Simulation summary

Crystal, Space group, System, Functional, Remark, Result
Mg4MnSe2Te3, Imm2, -, GGA-PBEsol, not the ground state, largest on-site spin moment 4.356 μ_B
Ba₂V₃O₉, "P2₁, no. 4", +2.25% [001] uniaxial strain, HSE, -, largest on-site spin moment 0.782 μ_B; elastic strain energy 2.335 meV atom⁻¹; axial stress under uniaxial loading (tensile positive) 2.266 GPa
Ba₂RuInO₆, "Fm3̄m, no. 225", -, HSE, not the ground state, "largest on-site spin moment 1.826 μ_B; Poisson's ratio ν_H in the Hill approximation 0.268; aggregate compressional wave velocity V_P 6.205 km s⁻¹; speed of sound (shear waves, polycrystal) 3.494 km s⁻¹; elastic Debye temperature θ_D 483.5 K"
Cu₂MnSiSe₄, "I4̄2m, no. 121", ε_biax = +0.8% in the (001) plane, GGA-PBEsol, -, largest on-site spin moment 4.183 μ_B; elastic strain energy 0.664 meV atom⁻¹; average of the two in-plane principal stresses (tension taken as positive) 0.631 GPa